Formula & Symmetry & System & Method & Remark & Result \\
\hline
2H-molybdenum(IV) selenide & - & Au at an interstitial site (Au_i) & DD-RSH-CAM & a lower state may be missing; spin-orbit coupling matters here, and is left out; less sure for a partly filled d or f shell; a charge may not be stable; this method missed its lab check & donor level (0/1+) above Ev 1.04 eV; donor level (0/1+) below Ec 0.35 eV; acceptor level (1-/0) above Ev 1.14 eV; acceptor level (1-/0) below Ec 0.24 eV \\
monoclinic hafnium dioxide & P2_1/c & complex formed by Li at an interstitial site and Sn replacing Hf (Li_i–Sn_Hf), minimum-energy configuration at every charge state & DD-r²SCAN & not checked against measurements & transition level (1-/1+) above Ev 4.94 eV; ∂(ε(+1/-1) − E_VBM)/∂P 47 meV/GPa; linear pressure coefficient of E_CBM − ε(+1/-1) -39 meV/GPa \\
zinc-blende gallium(III) phosphide & F-43m & Rh replacing Ga (RhGa), total magnetic moment 3 μB for q = -1 and 2 μB for q = -2 & r2SCAN & this method missed its lab check & double acceptor level (2-/1-) above Ev 1.51 eV; double acceptor level (2-/1-) below Ec 0.34 eV \\
rhombohedral lanthanum aluminum oxide & R-3c & Ag replacing Al (AgAl) & HSE06 & less sure for a partly filled d or f shell; r2SCAN misplaces the host's 4f levels; the host's gap may be too narrow & acceptor level (1-/0) above Ev 2.30 eV; acceptor level (1-/0) below Ec 3.18 eV; double acceptor level (2-/1-) above Ev 3.04 eV; double acceptor level (2-/1-) below Ec 2.44 eV \\
InAlP2 & P-4m2 & Sn on P's site & DD-RSH-CAM & this method missed its lab check & donor level (0/1+) above Ev 0.59 eV; donor level (0/1+) below Ec 1.78 eV; acceptor level (1-/0) above Ev 1.02 eV; acceptor level (1-/0) below Ec 1.36 eV \\
beta-trisilicon tetranitride & P6_3/m & complex formed by Hf replacing Si and C replacing Si (HfSi–CSi), total magnetic moment 1 μB for q = -1 and 0 μB for q = -2 & r2SCAN & it has rearranged away from the named sites; this method missed its lab check & double acceptor level (2-/1-) above Ev 3.28 eV; double acceptor level (2-/1-) below Ec 1.71 eV \\
ferroelectric lithium metatantalate & - & P replacing Ta (PTa) & r²SCAN with HSE06 band edges & the host's gap is unsure; the carriers probably lie mostly on the host's atoms & transition level (0/2+) above Ev 1.73 eV; transition level (0/2+) below Ec 3.70 eV \\
Ni-adatom defect on free-standing monolayer PdS2 in the pentagonal phase & - & - & r²SCAN+rVV10 with spin–orbit coupling & such values missed their lab check & donor level (0/1+) above Ev -0.73 eV; donor level (0/1+) below Ec 2.14 eV; vacuum-aligned ε(+1/0) -6.48 eV; acceptor level (1-/0) above Ev 1.34 eV; acceptor level (1-/0) below Ec 0.07 eV; vacuum-aligned ε(0/-1) -4.40 eV \\
ordered In0.125Al0.875N & Cm & Pd at an interstitial site (Pd_i), alloy with an ordered atomic arrangement & HSE06 & a lower state may be missing; less sure for a partly filled d or f shell; a charge may not be stable; the host's gap may be too narrow; this method missed its lab check & triple donor level (2+/3+) above Ev 0.25 eV; triple donor level (2+/3+) below Ec 4.29 eV \\
ordered Hf0.5Zr0.5O2 & Cmmm & Ca replacing Hf (CaHf) & r²SCAN with HSE06 band edges + a polaron self-interaction correction & the host's gap may be too narrow & double acceptor level (2-/1-) above Ev 0.85 eV; double acceptor level (2-/1-) below Ec 4.45 eV \\
periclase (magnesia) & - & Ag replacing Mg (AgMg), total magnetic moment 2 μB for q = +1 and 1 μB for q = 0 & HSE06 & - & donor level (0/1+) above Ev 1.64 eV; donor level (0/1+) below Ec 4.90 eV \\
H-adatom-decorated Cr_Mo in isolated 1L 2H-MoTe2 & - & - & r²SCAN+rVV10 & the same atoms are lower as another defect; such values missed their lab check & donor level (0/1+) above Ev 0.12 eV; donor level (0/1+) below Ec 1.05 eV; vacuum-aligned ε(+1/0) -4.95 eV; acceptor level (1-/0) above Ev 0.92 eV; acceptor level (1-/0) below Ec 0.25 eV; vacuum-aligned ε(0/-1) -4.15 eV \\
single Hf atom inserted into an amorphous SiN:H network with 20 at.% H & - & ground-state site in each structural model, averaged over models & DD-PBE0 on r²SCAN geometries & not checked against measurements; the glass is a bond-switching model & transition level (2+/4+) above Ev 1.57 eV; transition level (0/2+) above Ev 2.52 eV \\
quartz (silicon dioxide) & P3_221 & complex formed by Cu at an interstitial site and C replacing O (Cu_i–C_O), total magnetic moment 1 μB for q = +2 and 2 μB for q = +1 & r2SCAN & may be a broken-symmetry spin state; the spin is unsure; this method missed its lab check & double donor level (1+/2+) above Ev 0.29 eV; double donor level (1+/2+) below Ec 6.31 eV \\
zinc telluride & F-43m & Sb replacing Zn (SbZn), total magnetic moment 0 μB for q = +1 and 1 μB for q = 0 & HISS & this method missed its lab check & donor level (0/1+) above Ev 1.49 eV; donor level (0/1+) below Ec 1.15 eV \\
YAG (yttrium aluminum garnet) & - & Pd replacing Y (PdY) & G₀W₀@r²SCAN + r²SCAN relaxation energies & less sure for a partly filled d or f shell; an unsure finite-size correction; the carriers may be the host's own; a charge may not be stable; the host's gap may be too narrow; a doubtful quasiparticle; not converged with the cell's size; not checked against measurements & triple acceptor level (3-/2-) above Ev 6.70 eV \\
wurtzite gallium(III) nitride & P6_3mc & complex formed by H at an interstitial site and Mn replacing Ga (H_i–Mn_Ga), total magnetic moment 3 μB for q = +2 and 4 μB for q = +1 & DD-r²SCAN & the pair isn't bound at some charges & double donor level (1+/2+) above Ev 0.36 eV; double donor level (1+/2+) below Ec 3.33 eV \\
hafnon (hafnium orthosilicate) & - & Ge replacing Hf (GeHf), total magnetic moment 1 μB for q = -1 and 0 μB for q = -2 & DD-r²SCAN & one charge is never the lowest (negative U) & double acceptor level (2-/1-) above Ev 4.72 eV; double acceptor level (2-/1-) below Ec 3.87 eV \\
anatase (titania) & - & Cu replacing Ti (CuTi), total magnetic moment 5 μB for q = +2 and 4 μB for q = +1 & HSE06 & the same atoms are lower as another defect; the host itself traps this carrier about as well & double donor level (1+/2+) above Ev 0.71 eV; double donor level (1+/2+) below Ec 2.97 eV \\
C & Fd-3m & Si on C's site next to interstitial H, net spin 0 μB at charge +1 and 1 μB at charge 0, in a metastable form at charge +1 & DD-r²SCAN & the pair isn't bound at some charges & donor level (0/1+) above Ev 1.91 eV; donor level (0/1+) below Ec 3.68 eV \\
ordered In0.25Al0.75As & P-43m & Au replacing Al (AuAl), alloy with an ordered atomic arrangement & DD-RSH-CAM & spin-orbit coupling matters here, and is left out; less sure for a partly filled d or f shell & double acceptor level (2-/1-) above Ev 1.19 eV; double acceptor level (2-/1-) below Ec 1.07 eV \\
OH on S's site in free-standing monolayer GeS (puckered) & - & - & r²SCAN+rVV10 with spin–orbit coupling & such values missed their lab check & donor level (0/1+) above Ev 0.89 eV; donor level (0/1+) below Ec 1.07 eV; vacuum-aligned ε(+1/0) -4.45 eV; acceptor level (1-/0) above Ev 1.36 eV; acceptor level (1-/0) below Ec 0.60 eV; vacuum-aligned ε(0/-1) -3.98 eV \\
4H-carborundum & - & complex formed by Mg replacing Si and Mg replacing Si (MgSi–MgSi), Si_k–Si_k site pair, M(q = -2) = 2 μ_B, M(q = -3) = 1 μ_B & HISS & the spin is unsure; the pair isn't bound at some charges; this method missed its lab check & triple acceptor level (3-/2-) above Ev 1.68 eV; triple acceptor level (3-/2-) below Ec 2.00 eV \\
diamond cubic elemental silicon & - & complex formed by a substitutional Se dopant and a substitutional Au dopant (SeSi–AuSi), minimum-energy configuration at every charge state & HSE06 & the spin is unsure & donor level (0/1+) above Ev 0.52 eV; ∂(ε(+1/0) − E_VBM)/∂P -4 meV/GPa; linear pressure coefficient of E_CBM − ε(+1/0) -14 meV/GPa \\